interstitial O in amorphous In-Ga-Zn oxide (In:Ga:Zn = 10:1:1), mean over sites | HSE06 (relaxed in HSE06) (remark: a learned potential made the glass; not checked against measurements, and a related check on crystals missed) | (1-/0) thermodynamic transition level below the conduction band edge 0.28 eV | (2-/1-) thermodynamic transition level below the conduction band edge 0.93 eV | (2-/0) thermodynamic transition level above the valence band edge 1.52 eV | (1-/0) thermodynamic transition level above the valence band edge 1.85 eV | (2-/1-) thermodynamic transition level above the valence band edge 1.22 eV